When the (11-20) surface of PtTe (R-3m) (5.9 Å film) is calculated with vdW-DF-C09 (remark: doubtful: it includes the strain energy of another functional's geometry), the surface energy is 1.28 J/m².